DFT results

Within r2SCAN+rVV10 with HSE06 band edges, Cc Cu2SnS3 (010) deposited on Cc Cu2GeSe3 (010), coincidence cell 2 is found to have a valence offset (film less substrate) of -0.159 eV and a conduction offset (film less substrate) of -0.0402 eV.

Within r2SCAN+rVV10 with HSE06 band edges, P42/mnm MgF2 (110) deposited on I41/amd ScPO4 (100) is found to have a valence offset (film less substrate) of -1.64 eV and a conduction offset (film less substrate) of 1.29 eV.

Within r2SCAN+rVV10 with HSE06 band edges, F-43m CdTe(110) on P41212 MgAs4(100) is found to have a valence offset (film less substrate) of -0.251 eV and a conduction offset (film less substrate) of -0.363 eV.

Within r2SCAN+rVV10 with HSE06 band edges, Fm-3m CaF2 (111) deposited on Fm-3m HgF2 (111) is found to have a valence offset (film less substrate) of -0.990 eV and a conduction offset (film less substrate) of 6.02 eV.

Within r2SCAN+rVV10 with HSE06 band edges, Fm-3m CeO2 (111) deposited on P-3m1 Nd2O2Se (0001) (remark: 4f levels left out) is found to have a valence offset (film less substrate) of -1.49 eV and a conduction offset (film less substrate) of -0.990 eV.

Fm-3m PbF2(110) on Pbam Ca2SnO4(010) was studied in r2SCAN+rVV10 with HSE06 band edges, where its valence offset (film less substrate) equals 0.00803 eV and its conduction offset (film less substrate) equals 0.962 eV.

P-3m1 La2O3(01-11) on P-3m1 Ac2O3(01-11) was studied in r2SCAN+rVV10 with HSE06 band edges, where its valence offset (film less substrate) equals -0.172 eV and its conduction offset (film less substrate) equals 0.221 eV.

Within r2SCAN+rVV10 with HSE06 band edges, P63/mmc WSe2 (0001) deposited on P-3m1 Tm2O2S (0001), coincidence cell 2 (remark: 4f levels left out) is found to have a valence offset (film less substrate) of 0.779 eV and a conduction offset (film less substrate) of -1.94 eV.

Within r2SCAN+rVV10 with HSE06 band edges, Fm-3m PbF2 (111) deposited on F-43m InP (111)B, coincidence cell 2 is found to have a valence offset (film less substrate) of -2.93 eV and a conduction offset (film less substrate) of 1.12 eV.

Within r2SCAN+rVV10 with HSE06 band edges, P3121 Te(10-10) on R3m InSe(0001) is found to have a valence offset (film less substrate) of 0.910 eV and a conduction offset (film less substrate) of 0.197 eV.

P42/mnm ZnF2 (110) deposited on R-3m SrCN2 (01-12), coincidence cell 2 was studied in r2SCAN+rVV10 with HSE06 band edges, where its valence offset (film less substrate) equals -3.68 eV and its conduction offset (film less substrate) equals -1.94 eV.

Fm-3m Li2S(110) on I-42d CuAlSe2(110) was studied in r2SCAN+rVV10 with HSE06 band edges, where its valence offset (film less substrate) equals -1.57 eV and its conduction offset (film less substrate) equals 0.445 eV.

Within r2SCAN+rVV10 with HSE06 band edges, Fm-3m SrSe (100) deposited on F-43m YNiSb (110), coincidence cell 2 is found to have a valence offset (film less substrate) of -1.74 eV and a conduction offset (film less substrate) of 0.794 eV.

Within r2SCAN+rVV10 with HSE06 band edges, Fm-3m BaS (100) deposited on Fm-3m SrSe (100) is found to have a valence offset (film less substrate) of -0.467 eV and a conduction offset (film less substrate) of -0.341 eV.

R-3c Cr2O3 (0001) deposited on R-3c Ga2O3 (0001) was studied in r2SCAN+rVV10 with HSE06 band edges, where its valence offset (film less substrate) equals 1.42 eV and its conduction offset (film less substrate) equals 1.33 eV.

C2/m As2Te3 (100) deposited on Pm-3m SrZrO3 (100) was studied in r2SCAN+rVV10 with HSE06 band edges, where its valence offset (film less substrate) equals 1.81 eV and its conduction offset (film less substrate) equals -2.37 eV.

F-43m AlP (110) deposited on P-3m1 Mg3Sb2 (0001) was studied in r2SCAN+rVV10 with HSE06 band edges, where its valence offset (film less substrate) equals -1.20 eV and its conduction offset (film less substrate) equals 0.549 eV.

Within r2SCAN+rVV10 with HSE06 band edges, P42/mnm SnO2 (100) deposited on F-43m GaAs (110) is found to have a valence offset (film less substrate) of -3.18 eV and a conduction offset (film less substrate) of -1.64 eV.

F-43m ZnSe (111)A deposited on P-3m1 La2O2S (0001) was studied in r2SCAN+rVV10 with HSE06 band edges, where its valence offset (film less substrate) equals 1.35 eV and its conduction offset (film less substrate) equals -0.395 eV.

P-4m2 HgCdTe2 (100) [zincblende (110)] deposited on Cmc21 BaMgF4 (010) was studied in r2SCAN+rVV10 with HSE06 band edges, where its valence offset (film less substrate) equals 5.07 eV and its conduction offset (film less substrate) equals -3.97 eV.

R-3m NaHF2 (01-12) deposited on Pnna GeAsSe (001) was studied in r2SCAN+rVV10 with HSE06 band edges, where its valence offset (film less substrate) equals -3.79 eV and its conduction offset (film less substrate) equals 3.35 eV.

Within r2SCAN+rVV10 with HSE06 band edges, Fm-3m SrO(100) on R-3m Cs2O(10-14), fit 3 is found to have a valence offset (film less substrate) of -0.755 eV and a conduction offset (film less substrate) of 1.75 eV.

Fm-3m CaS(100) on Fd-3m Si(110), fit 2 was studied in r2SCAN+rVV10 with HSE06 band edges, where its valence offset (film less substrate) equals -2.19 eV and its conduction offset (film less substrate) equals 0.0876 eV.

Fm-3m LiF (100) deposited on P-4m2 Ga2AsP (100) [zincblende (110)], coincidence cell 2 was studied in r2SCAN+rVV10 with HSE06 band edges, where its valence offset (film less substrate) equals -5.77 eV and its conduction offset (film less substrate) equals 4.32 eV.